First-principles data

cubic GaAs (gallium arsenide) [F-43m], Cu substituting for Ga at the Ga-core 60° perfect dislocation, Burgers vector 1/2⟨110⟩, line along ⟨110⟩, glide plane (111), core structure: glide set, with a 5/7 ring and a single period, one defect per 16.0 Å of line | HSE06 on r2SCAN geometries (remark: the same calculation in r2SCAN missed its lab check in Si) | segregation energy to the dislocation with EF at VBM + 0.17 eV, sign chosen so that positive means attraction: 1.53 eV | segregation energy to the dislocation with EF at VBM + 1.08 eV, sign chosen so that positive means attraction: 0.75 eV